| crystal | system | theory | remark | largest displacement of O from its ideal site [Å] |
|---|---|---|---|---|
| perovskite BaTiO3 with 2 Er for Ti and 1 O vacancy in 8 formula units | lowest arrangement found, stress-free, space group P1 | r2SCAN+rVV10 | not checked against measurements | 0.34 |
| perovskite-type BaZrO3 in which tin replaces 4 of the zirconium atoms in 8 formula units | space group P42/mmc, single quasi-random configuration, relaxed stress-free cell | r2SCAN+rVV10 | not checked against measurements | 0.02 |